DFT results

* MgZnO2 [R-3m, no. 166]: PBEsol structural energy difference relative to the Pna21 form -0.29 meV atom⁻¹